unsupported (001) nanosheet comprising 6 cationic layers of m-Hf0.5Zr0.5O2 (P21/c), alternating Hf and Zr planes, 1 O per surface per 27 Å² cell replaced by 2 Cl each by r2SCAN+rVV10 (remark: not checked against measurements) -> mean bond length in cation layer 1 (counted from the face with the higher vacuum level) 2.150 Å, mean bond length in cation layer 2 (counted from the face with the higher vacuum level) 2.150 Å, mean bond length in cation layer 3 (counted from the face with the higher vacuum level) 2.135 Å, mean bond length in cation layer 4 (counted from the face with the higher vacuum level) 2.134 Å, mean bond length in cation layer 5 (counted from the face with the higher vacuum level) 2.153 Å, mean bond length in cation layer 6 (counted from the face with the higher vacuum level) 2.159 Å
unsupported (111) nanosheet comprising 5 cationic layers of m-HfO2 (P21/c), 1 NH3 adsorbed on each surface per 49 Å² cell by r2SCAN+rVV10 (remark: not checked against measurements) -> mean bond length in cation layer 1 (counted from the surface, mean of both faces) 2.116 Å, mean bond length in cation layer 2 (counted from the surface, mean of both faces) 2.121 Å, mean bond length in cation layer 3 (counted from the surface, mean of both faces) 2.123 Å
unsupported (001) nanosheet comprising 6 cationic layers of m-ZrO2 (P21/c), 2 HF adsorbed on each surface per 27 Å² cell by r2SCAN+rVV10 (remark: not checked against measurements) -> mean bond length in cation layer 1 (counted from the surface, mean of both faces) 2.121 Å, mean bond length in cation layer 2 (counted from the surface, mean of both faces) 2.145 Å, mean bond length in cation layer 3 (counted from the surface, mean of both faces) 2.144 Å
free-standing rutile (P42/mnm) GeO2(101) slab with 5 cation layers, bare surfaces by r2SCAN+rVV10 (remark: not checked against measurements) -> mean bond length in cation layer 1 (counted from the surface, mean of both faces) 1.814 Å, mean bond length in cation layer 2 (counted from the surface, mean of both faces) 1.884 Å, mean bond length in cation layer 3 (counted from the surface, mean of both faces) 1.890 Å
(0001)-cut slab of B4 (wurtzite, P63mc) AlN with 4 cationic layers and vacuum on both sides, 2×2 in-plane cell, positive termination decorated with F⁻ and negative termination with H⁺, 3 of each per 33 Å² by r2SCAN+rVV10 (remark: not checked against measurements) -> mean bond length in cation layer 1 (counted from the polarization's positive face) 1.854 Å, mean bond length in cation layer 2 (counted from the polarization's positive face) 1.892 Å, mean bond length in cation layer 3 (counted from the polarization's positive face) 1.890 Å, mean bond length in cation layer 4 (counted from the polarization's positive face) 1.876 Å
a free-standing (11-20) film of 3 cation layers cut from wurtzite (P63mc) GaN, bare by r2SCAN+rVV10 (remark: not checked against measurements) -> mean bond length in cation layer 1 (counted from the surface, mean of both faces) 1.880 Å, mean bond length in cation layer 2 (counted from the surface, mean of both faces) 1.953 Å
free-standing rutile (P42/mnm) TiO2(001) slab with 3 cation layers, pristine surface, fixed symmetry by r2SCAN+rVV10 (remark: not checked against measurements; keeps its phase only while its symmetry is held) -> mean bond length in cation layer 1 (counted from the surface, mean of both faces) 1.849 Å, mean bond length in cation layer 2 (counted from the surface, mean of both faces) 1.996 Å
freestanding 6-cation-layer (001) slab cleaved from bulk C2/m β-Ga2O3, indexed on a 12.2 × 3.0 × 5.8 Å cell, 2×1 cell, with 1 × (3 O replaced by 2 N) on each face per 37 Å² cell by r2SCAN+rVV10 (remark: not checked against measurements) -> mean bond length in cation layer 1 (counted from the surface, mean of both faces) 1.890 Å, mean bond length in cation layer 2 (counted from the surface, mean of both faces) 1.933 Å, mean bond length in cation layer 3 (counted from the surface, mean of both faces) 1.933 Å
free-standing rock-salt (Fm-3m) MgO(100) slab with 8 cation layers, cell: 2×2, cell area: 35 Å², NH3 uptake: 2 per face per cell by r2SCAN+rVV10 (remark: not checked against measurements) -> mean bond length in cation layer 1 (counted from the surface, mean of both faces) 2.107 Å, mean bond length in cation layer 2 (counted from the surface, mean of both faces) 2.097 Å, mean bond length in cation layer 3 (counted from the surface, mean of both faces) 2.093 Å, mean bond length in cation layer 4 (counted from the surface, mean of both faces) 2.094 Å
substrate-free alpha-Al2O3 film (R-3c corundum) with (0001) orientation and 8 layers of cations, planes indexed in a 4.8 Å × 4.8 Å × 13.0 Å cell, no surface passivation, after in-plane cell relaxation, using pre-relaxation areas by r2SCAN+rVV10 (remark: not checked against measurements) -> mean bond length in cation layer 1 (counted from the surface, mean of both faces) 1.804 Å, mean bond length in cation layer 2 (counted from the surface, mean of both faces) 1.909 Å, mean bond length in cation layer 3 (counted from the surface, mean of both faces) 1.912 Å, mean bond length in cation layer 4 (counted from the surface, mean of both faces) 1.907 Å